Relaxed structures from a DFT study of the Cd vacancy at the Cd core of the 30° Shockley partial in CdTe (F-43m)

They can include metastable forms and reference structures, such as a clean host or a free molecule. Learned potentials proposed many of the starting structures, and made any amorphous part.

The defect in the dipole's cell (Cd287Te288, charge -2), relaxed in r2SCAN:
575
Lattice="24.8616 -22.7179 1.0841 23.4425 22.7179 -1.3517 0 0 18.5481" pbc="T T T"
Cd 33.188 11.868 -0.665
Te 30.524 10.882 -0.551
Cd 17.076 11.755 -0.555
Te 17.118 14.621 -0.552
Te 27.889 7.082 -0.456
Cd 22.485 7.995 -0.451
Cd 30.546 8.056 -0.53
Te 22.477 10.843 -0.49
Cd 25.154 11.799 -0.49
Te 25.173 14.639 -0.463
Cd 19.809 15.557 -0.473
Cd 27.852 15.613 -0.504
Cd 27.957 4.247 -0.361
Te 19.878 18.408 -0.389
Te 27.895 18.445 -0.418
Cd 22.575 19.381 -0.369
Te 30.877 -0.518 -0.133
Cd 17.452 0.366 -0.056
Cd 25.521 0.453 -0.139
Cd 33.484 0.508 -0.134
Te 20.36 -4.257 0.126
Cd 31.093 -3.368 0.106
Cd 23.027 -3.332 0.06
Te 36.617 -4.213 0.201
Te 17.775 -8.036 0.344
Cd 36.584 -7.104 0.321
Cd 15.052 -3.251 0.342
Cd 12.429 -7.081 0.613
Cd 39.323 -3.385 0.607
Te 9.743 -8.036 0.732
Te 12.401 -4.284 0.689
Cd 7.136 -3.278 0.851
Te 39.594 -0.506 0.914
Te 47.588 -0.495 0.859
Cd 44.945 0.483 0.921
Te 7.229 -0.447 0.967
Cd 4.595 0.516 1.091
Te 4.861 3.343 1.333
Cd 7.583 4.265 1.339
Cd 39.961 4.385 1.327
Te 7.645 7.112 1.445
Te 39.94 7.184 1.409
Cd 37.234 0.758 1.57
Te 13.114 3.179 1.617
Te 37.256 3.513 1.639
Cd 10.357 7.982 1.554
Cd 34.545 8.13 1.628
Te 34.541 10.939 1.644
Cd 13.052 11.782 1.641
Te 15.758 7.036 1.734
Cd 15.773 4.166 1.783
Te 31.905 7.112 1.785
Cd 18.435 7.972 1.818
Te 18.44 10.833 1.77
Te 26.506 10.861 1.828
Cd 21.12 11.774 1.826
Cd 29.177 11.83 1.773
Te 21.153 14.624 1.846
Te 29.183 14.659 1.807
Te 21.266 3.294 1.934
Cd 31.937 4.289 1.868
Te 23.859 7.074 1.874
Cd 26.527 8.024 1.86
Cd 23.837 15.583 1.859
Te 23.893 18.423 1.943
Cd 26.58 19.409 1.909
Cd 13.598 0.307 1.993
Te 29.313 3.286 1.964
Cd 23.93 4.231 1.967
Te 26.876 -0.502 2.189
Te 34.871 -0.507 2.197
Cd 21.516 0.459 2.176
Cd 29.521 0.454 2.172
Te 18.875 -0.492 2.258
Cd 24.408 -18.416 2.45
Te 24.384 -4.271 2.384
Te 32.49 -4.275 2.442
Cd 27.051 -3.348 2.381
Te 21.717 -19.412 2.519
Te 24.471 -15.591 2.54
Cd 27.166 -14.635 2.512
Te 27.161 -11.801 2.541
Cd 29.848 -10.899 2.55
Te 21.789 -8.029 2.544
Te 29.839 -8.041 2.504
Cd 24.479 -7.121 2.518
Cd 35.173 -3.383 2.484
Cd 19.021 -3.323 2.457
Cd 19.198 -14.607 2.632
Te 35.234 -11.866 2.626
Cd 21.862 -10.862 2.601
Cd 32.519 -7.148 2.554
Te 16.375 -4.29 2.626
Te 19.162 -11.793 2.668
Te 37.94 -8.056 2.655
Cd 16.44 -7.102 2.675
Cd 40.633 -7.159 2.848
Cd 13.79 -10.854 2.851
Te 13.763 -8.044 2.914
Te 40.697 -4.289 2.923
Cd 43.411 -3.361 3.016
Cd 11.127 -3.281 3.035
Cd 8.417 -7.078 3.06
Te 8.439 -4.26 3.15
Te 43.595 -0.515 3.229
Cd 40.986 0.522 3.239
Te 11.186 -0.476 3.328
Cd 8.577 0.542 3.268
Te 3.263 -0.472 3.401
Cd 0.618 0.502 3.457
Te 41.191 3.322 3.628
Te 8.939 3.349 3.667
Cd 38.604 8.123 3.743
Cd 11.707 4.181 3.864
Te 11.692 7.048 3.898
Te 35.91 7.213 3.937
Cd 35.86 4.419 3.972
Cd 14.385 7.952 4.048
Te 14.401 10.829 3.974
Cd 33.188 11.87 3.972
Te 17.21 3.278 4.145
Cd 30.546 8.057 4.107
Te 22.478 10.849 4.148
Te 30.524 10.883 4.086
Cd 17.081 11.761 4.086
Cd 25.155 11.802 4.148
Te 17.121 14.625 4.086
Cd 27.853 15.614 4.132
Te 33.29 3.316 4.194
Cd 19.879 4.215 4.242
Te 19.815 7.067 4.15
Te 27.889 7.083 4.179
Cd 22.49 8.002 4.189
Te 25.173 14.64 4.174
Cd 19.812 15.558 4.166
Te 19.878 18.409 4.249
Te 27.895 18.445 4.216
Te 25.305 3.291 4.296
Cd 27.956 4.248 4.275
Cd 22.575 19.38 4.27
Te 14.906 -0.507 4.501
Te 22.876 -0.495 4.501
Te 30.876 -0.517 4.505
Cd 25.523 0.455 4.498
Cd 33.483 0.508 4.506
Cd 17.531 0.464 4.581
Cd 28.4 -18.407 4.744
Te 28.417 -4.282 4.708
Cd 31.085 -3.368 4.748
Cd 23.039 -3.339 4.711
Te 25.705 -19.392 4.764
Cd 20.441 -18.411 4.85
Te 28.472 -15.578 4.838
Te 25.793 -8.058 4.835
Cd 28.46 -7.148 4.842
Te 20.375 -4.273 4.77
Te 36.617 -4.215 4.838
Te 20.488 -15.593 4.94
Cd 31.165 -14.656 4.851
Cd 23.186 -14.605 4.891
Te 23.173 -11.788 4.913
Te 31.19 -11.81 4.881
Cd 33.88 -10.927 4.948
Te 33.905 -8.05 4.883
Cd 20.474 -7.109 4.898
Cd 15.037 -3.288 4.947
Cd 17.839 -10.86 5.008
Cd 25.923 -10.931 4.975
Te 17.786 -8.043 4.986
Cd 36.579 -7.107 4.958
Te 15.14 -11.786 5.156
Cd 39.323 -3.386 5.243
Cd 12.432 -7.091 5.251
Te 12.398 -4.285 5.348
Te 9.742 -8.033 5.371
Cd 7.138 -3.282 5.48
Te 47.585 -0.498 5.498
Te 7.243 -0.45 5.591
Te 39.595 -0.507 5.55
Cd 44.944 0.487 5.559
Cd 4.607 0.52 5.726
Cd 12.495 0.303 5.829
Te 4.871 3.343 5.969
Cd 7.593 4.27 5.997
Cd 39.963 4.385 5.965
Te 39.94 7.183 6.046
Te 7.64 7.116 6.094
Cd 37.234 0.757 6.206
Te 13.028 3.171 6.184
Cd 10.354 7.965 6.236
Te 37.257 3.512 6.276
Cd 34.545 8.13 6.265
Te 34.541 10.939 6.28
Cd 13.043 11.787 6.279
Cd 15.74 4.07 6.44
Te 15.734 6.971 6.374
Te 31.904 7.113 6.423
Te 18.431 10.813 6.408
Cd 29.177 11.827 6.41
Te 29.179 14.655 6.444
Cd 31.936 4.29 6.505
Te 23.863 7.076 6.511
Cd 18.402 7.946 6.458
Cd 26.531 8.024 6.497
Te 26.506 10.861 6.465
Cd 21.111 11.763 6.465
Te 21.15 14.615 6.483
Cd 23.834 15.579 6.497
Cd 26.583 19.406 6.546
Te 21.274 3.294 6.575
Te 29.311 3.287 6.601
Cd 23.937 4.232 6.606
Te 23.895 18.419 6.581
Te 26.874 -0.5 6.827
Te 34.872 -0.508 6.834
Cd 21.527 0.457 6.808
Cd 29.518 0.454 6.811
Te 18.887 -0.488 6.89
Te 24.387 -4.288 7.027
Cd 27.044 -3.349 7.023
Cd 24.406 -18.381 7.088
Cd 27.162 -14.473 7.136
Te 32.49 -4.279 7.075
Cd 35.17 -3.387 7.12
Cd 19.012 -3.324 7.078
Te 21.722 -19.412 7.154
Te 24.486 -15.573 7.194
Cd 29.691 -10.948 7.166
Te 21.822 -8.051 7.187
Te 29.826 -8.06 7.154
Cd 32.486 -7.157 7.187
Cd 19.199 -14.599 7.274
Te 35.234 -11.878 7.276
Te 19.181 -11.79 7.311
Cd 21.916 -10.908 7.349
Te 37.939 -8.054 7.292
Cd 16.446 -7.092 7.307
Cd 24.543 -7.144 7.265
Te 16.366 -4.281 7.258
Te 27.033 -11.712 7.397
Cd 13.79 -10.851 7.485
Cd 40.632 -7.158 7.486
Te 13.767 -8.041 7.553
Te 40.696 -4.288 7.561
Cd 8.412 -7.08 7.7
Cd 43.409 -3.362 7.653
Cd 11.087 -3.223 7.665
Te 8.424 -4.265 7.788
Te 43.594 -0.516 7.866
Cd 8.642 0.438 7.906
Cd 40.986 0.523 7.876
Te 3.267 -0.475 8.03
Cd 0.623 0.504 8.087
Te 11.23 -0.49 8.155
Te 8.921 3.288 8.312
Te 41.194 3.322 8.265
Cd 38.603 8.122 8.377
Cd 11.69 4.04 8.522
Te 11.699 6.954 8.547
Cd 35.859 4.417 8.607
Te 35.909 7.212 8.574
Te 14.396 10.818 8.604
Cd 33.188 11.868 8.609
Cd 14.366 7.94 8.67
Cd 30.546 8.056 8.745
Te 30.524 10.882 8.724
Cd 17.076 11.755 8.719
Te 17.119 14.62 8.722
Te 17.199 3.226 8.789
Te 33.289 3.315 8.83
Te 19.811 7.055 8.781
Te 27.889 7.083 8.818
Cd 22.485 7.995 8.823
Te 22.477 10.843 8.785
Cd 25.154 11.799 8.785
Te 25.173 14.638 8.812
Cd 19.809 15.555 8.801
Cd 27.852 15.612 8.77
Te 25.306 3.291 8.936
Cd 19.851 4.198 8.87
Cd 27.957 4.248 8.913
Te 19.877 18.407 8.885
Te 27.895 18.443 8.856
Cd 22.574 19.38 8.904
Te 14.865 -0.559 8.966
Te 22.871 -0.49 9.143
Te 30.876 -0.524 9.141
Cd 25.52 0.454 9.135
Cd 33.48 0.505 9.14
Cd 17.454 0.365 9.218
Te 28.416 -4.295 9.338
Cd 23.035 -3.335 9.333
Te 25.708 -19.393 9.392
Cd 28.398 -18.383 9.366
Te 25.807 -8.331 9.437
Cd 28.322 -7.171 9.439
Te 20.368 -4.269 9.4
Cd 31.079 -3.379 9.38
Cd 20.445 -18.405 9.48
Te 28.449 -15.565 9.453
Cd 31.127 -14.628 9.481
Cd 23.154 -14.473 9.495
Te 31.166 -11.79 9.496
Te 23.435 -11.719 9.524
Te 33.903 -8.043 9.511
Cd 20.486 -7.113 9.501
Te 36.618 -4.214 9.475
Te 20.499 -15.592 9.572
Cd 17.833 -10.862 9.63
Cd 33.845 -10.917 9.57
Te 17.789 -8.04 9.618
Cd 36.575 -7.107 9.594
Cd 15.056 -3.253 9.616
Te 15.134 -11.787 9.791
Cd 12.43 -7.082 9.887
Cd 39.322 -3.385 9.88
Te 9.743 -8.036 10.007
Te 12.403 -4.285 9.963
Cd 7.136 -3.277 10.124
Te 47.587 -0.498 10.13
Te 39.593 -0.506 10.187
Te 7.227 -0.447 10.239
Cd 44.945 0.486 10.193
Cd 4.594 0.519 10.36
Te 4.86 3.344 10.594
Cd 7.578 4.275 10.61
Cd 39.961 4.384 10.597
Te 7.636 7.12 10.707
Te 39.939 7.182 10.682
Cd 37.232 0.756 10.845
Cd 10.346 7.984 10.824
Te 13.114 3.179 10.889
Te 37.256 3.511 10.912
Cd 34.545 8.129 10.902
Te 34.54 10.938 10.918
Cd 13.048 11.782 10.911
Te 15.758 7.035 11.006
Te 18.44 10.833 11.045
Cd 29.177 11.83 11.047
Cd 15.772 4.165 11.056
Cd 31.937 4.289 11.142
Te 23.859 7.075 11.148
Te 31.905 7.112 11.06
Cd 18.435 7.972 11.092
Cd 26.527 8.024 11.134
Te 26.506 10.861 11.102
Cd 21.121 11.773 11.101
Te 21.153 14.624 11.12
Te 29.183 14.659 11.082
Cd 23.837 15.583 11.134
Te 21.265 3.295 11.208
Te 29.313 3.286 11.238
Cd 23.93 4.23 11.241
Te 23.894 18.423 11.217
Cd 26.58 19.409 11.182
Cd 13.597 0.307 11.264
Cd 21.516 0.459 11.446
Cd 29.519 0.453 11.442
Te 18.876 -0.495 11.531
Te 26.875 -0.502 11.462
Te 34.869 -0.509 11.471
Te 27.037 -11.707 11.559
Cd 24.539 -7.156 11.611
Cd 27.041 -3.352 11.634
Cd 24.407 -18.384 11.71
Cd 21.906 -10.916 11.697
Te 29.826 -8.063 11.74
Te 24.384 -4.29 11.651
Te 32.49 -4.282 11.712
Cd 19.026 -3.327 11.72
Te 21.722 -19.413 11.788
Te 24.487 -15.575 11.777
Cd 27.161 -14.471 11.78
Cd 29.694 -10.951 11.819
Te 21.821 -8.054 11.811
Cd 32.485 -7.161 11.816
Cd 35.169 -3.387 11.755
Cd 19.196 -14.601 11.886
Te 35.233 -11.866 11.888
Te 19.18 -11.791 11.936
Te 37.941 -8.056 11.926
Cd 16.446 -7.107 11.939
Te 16.378 -4.293 11.9
Cd 13.789 -10.855 12.122
Cd 40.632 -7.159 12.121
Te 13.766 -8.044 12.187
Te 40.696 -4.289 12.197
Cd 8.417 -7.078 12.333
Cd 43.41 -3.362 12.289
Cd 11.128 -3.282 12.308
Te 8.439 -4.26 12.424
Te 43.594 -0.516 12.501
Cd 8.577 0.542 12.538
Cd 40.985 0.521 12.512
Te 11.185 -0.477 12.601
Te 3.262 -0.472 12.671
Cd 0.617 0.5 12.723
Te 8.94 3.349 12.934
Te 41.19 3.32 12.901
Cd 38.604 8.122 13.012
Cd 11.708 4.181 13.136
Cd 35.861 4.418 13.243
Te 11.693 7.048 13.166
Te 35.91 7.213 13.211
Te 14.401 10.83 13.245
Cd 33.188 11.871 13.245
Cd 14.386 7.952 13.32
Te 17.21 3.278 13.418
Te 19.815 7.067 13.424
Cd 30.546 8.057 13.381
Te 22.479 10.849 13.423
Te 30.524 10.883 13.36
Cd 17.081 11.761 13.359
Cd 25.156 11.802 13.423
Te 17.121 14.625 13.359
Te 25.174 14.641 13.449
Cd 19.812 15.558 13.44
Cd 27.853 15.615 13.407
Te 33.29 3.316 13.468
Cd 19.879 4.215 13.516
Cd 27.956 4.247 13.548
Te 27.89 7.082 13.454
Cd 22.49 8.002 13.463
Te 19.878 18.409 13.523
Te 27.895 18.446 13.49
Cd 22.575 19.381 13.543
Te 25.305 3.291 13.57
Te 14.905 -0.508 13.774
Te 22.875 -0.496 13.773
Te 30.875 -0.518 13.778
Cd 25.522 0.454 13.768
Cd 33.482 0.507 13.777
Cd 17.53 0.463 13.851
Te 25.704 -19.393 14.023
Cd 28.399 -18.407 13.998
Cd 25.919 -10.934 13.98
Te 25.791 -8.059 14.048
Cd 28.459 -7.151 14.04
Te 20.375 -4.274 14.041
Te 28.416 -4.283 13.969
Cd 31.084 -3.369 14.009
Cd 23.038 -3.342 13.956
Cd 20.439 -18.413 14.11
Te 28.472 -15.578 14.069
Cd 31.166 -14.658 14.119
Cd 23.183 -14.607 14.089
Te 23.172 -11.79 14.125
Te 31.192 -11.812 14.115
Te 33.905 -8.053 14.143
Cd 20.473 -7.112 14.103
Te 36.617 -4.216 14.11
Te 20.487 -15.595 14.201
Cd 33.881 -10.929 14.206
Cd 36.579 -7.108 14.227
Cd 15.037 -3.29 14.215
Cd 17.837 -10.863 14.253
Te 17.787 -8.044 14.257
Te 15.139 -11.787 14.428
Cd 12.432 -7.091 14.521
Cd 39.322 -3.387 14.516
Te 9.742 -8.033 14.644
Te 12.399 -4.285 14.622
Cd 7.138 -3.281 14.752
Te 39.594 -0.507 14.824
Te 47.585 -0.496 14.769
Cd 44.942 0.482 14.831
Te 7.243 -0.449 14.862
Cd 4.606 0.518 14.994
Cd 12.495 0.302 15.101
Te 4.87 3.344 15.23
Cd 39.961 4.384 15.235
Cd 7.598 4.259 15.268
Te 39.94 7.182 15.318
Te 7.651 7.107 15.356
Cd 37.234 0.757 15.48
Te 13.029 3.171 15.456
Te 37.256 3.512 15.55
Cd 10.367 7.961 15.507
Cd 34.546 8.131 15.538
Te 15.735 6.972 15.647
Te 34.541 10.94 15.554
Cd 13.049 11.787 15.55
Cd 15.74 4.071 15.714
Te 31.905 7.112 15.697
Cd 18.403 7.946 15.732
Te 18.431 10.813 15.682
Te 26.506 10.86 15.739
Cd 21.111 11.764 15.739
Cd 29.177 11.828 15.684
Te 29.18 14.656 15.718
Te 21.273 3.293 15.85
Cd 31.936 4.29 15.778
Te 23.863 7.075 15.786
Cd 26.53 8.024 15.771
Te 21.15 14.617 15.758
Cd 23.834 15.581 15.771
Cd 26.584 19.407 15.819
Te 29.311 3.286 15.875
Cd 23.936 4.231 15.879
Te 23.895 18.422 15.855
Te 26.873 -0.502 16.101
Te 34.871 -0.508 16.107
Cd 21.526 0.455 16.078
Cd 29.518 0.454 16.081
Te 18.886 -0.486 16.163
Cd 24.404 -18.417 16.348
Te 24.384 -4.271 16.295
Te 32.489 -4.275 16.346
Cd 19.006 -3.321 16.34
Cd 27.051 -3.348 16.276
Te 21.715 -19.413 16.425
Te 24.469 -15.592 16.428
Cd 27.163 -14.635 16.399
Te 27.16 -11.801 16.414
Cd 21.862 -10.865 16.445
Cd 29.846 -10.899 16.435
Te 29.838 -8.041 16.392
Cd 24.477 -7.122 16.361
Cd 32.518 -7.147 16.448
Cd 35.173 -3.385 16.392
Cd 19.198 -14.609 16.526
Te 35.238 -11.88 16.539
Te 21.789 -8.031 16.453
Te 16.362 -4.279 16.531
Te 19.163 -11.795 16.577
Te 37.939 -8.053 16.564
Cd 16.44 -7.088 16.569
Cd 13.79 -10.851 16.756
Te 13.765 -8.041 16.826
Cd 40.633 -7.158 16.759
Te 40.696 -4.288 16.834
Cd 43.41 -3.363 16.927
Cd 11.087 -3.223 16.938
Cd 8.412 -7.08 16.973
Te 8.423 -4.264 17.062
Te 43.594 -0.516 17.14
Cd 40.985 0.52 17.15
Cd 8.641 0.434 17.179
Te 3.269 -0.471 17.305
Te 11.229 -0.49 17.427
Cd 0.622 0.497 17.361
Te 41.189 3.321 17.539
Te 8.922 3.285 17.586
Cd 38.605 8.122 17.651
Cd 11.694 4.037 17.797
Te 11.703 6.953 17.822
Te 35.911 7.214 17.848
Cd 35.86 4.419 17.881
Cd 14.37 7.94 17.944
Te 14.395 10.818 17.879
Te 17.198 3.227 18.063
Te 33.29 3.316 18.104
Cd 19.852 4.198 18.144
Te 19.81 7.054 18.055
Te 14.863 -0.557 18.24
Te 25.306 3.29 18.21
Te 22.871 -0.491 18.417
Cd 28.405 -18.427 18.64
Te 28.42 -4.276 18.613
Te 25.705 -19.394 18.666
Te 28.478 -15.591 18.726
Te 25.802 -8.034 18.716
Cd 28.484 -7.133 18.716
Cd 20.439 -18.42 18.755
Te 20.48 -15.599 18.845
Cd 31.172 -14.662 18.754
Cd 23.174 -14.635 18.764
Te 23.154 -11.806 18.794
Te 31.202 -11.812 18.77
Cd 25.845 -10.878 18.752
Cd 33.892 -10.91 18.844
Te 33.905 -8.04 18.785
Cd 20.451 -7.089 18.775
Cd 17.827 -10.855 18.903
Te 15.135 -11.786 19.065
